Calculated properties

Within PBEsol, AgCuSc2Se4 (space group I-42m) (-0.75% [001] uniaxial strain) is found to have a strain energy of 0.090 meV atom⁻¹ and a σ (uniaxial, tension positive) of -0.152 GPa.

Within PBEsol, PtSiTi (space group F-43m) (+1% (001) biaxial strain) is found to have a lowest optical-branch frequency at the BZ center (negative for an imaginary mode) of 253.1 cm^-1, an average κL at room temperature of 29.32 W m-1 K-1, an in-plane (⊥ c) lattice thermal conductivity at room temperature of 28.95 W m-1 K-1, a lattice thermal conductivity parallel to c (300 K) of 30.07 W m-1 K-1 and a Tr(κL)/3 at room temperature with zero isotopic mass variance of 30.66 W m-1 K-1.

Hf2N4TiZr (space group P4mm) was studied in rVV10, where its calculated band gap Eg equals 0.00 eV.

La2Ag3Ga (space group Cm) was studied in r2SCAN, where its D_calc equals 7.736 g/cm³, its mean nearest-neighbor separation equals 2.876 Å, its a equals 10.91 Å, its unit-cell edge length b equals 4.716 Å, its unit cell dimension c equals 7.496 Å and its lattice parameter β (conventional cell) equals 131.7 degrees.

ordered Sn0.5Si0.5O2 (space group Cmmm) ((001) in-plane biaxial strain of -4.5%, no out-of-plane cell relaxation) was studied in r2SCAN, where its mean nearest-neighbor separation equals 1.777 Å, its distance from tin to the closest atom in its first coordination shell equals 1.972 Å and its longest Sn–X distance (X = first-shell neighbor) equals 1.976 Å.

Within PET-OMAD-S (machine-learned potential), Ti6As (space group P-31m) (remark: without LO-TO splitting) is found to have a highest Γ-point phonon frequency of 372 cm^-1.

YGaN2 (space group P-4m2) (+0.5% uniaxial strain along [100]) was studied in LDA, where its strain energy equals 0.117 meV atom⁻¹ and its σ (uniaxial, tension positive) equals 0.722 GPa.

Within LDA, ordered Sn0.5Ge0.5S2 (space group I-4) (remark: doubtful: it relaxed to a cell whose proportions differ from the given one's by over 8%) is found to have a volume of 23.6 Å³/atom.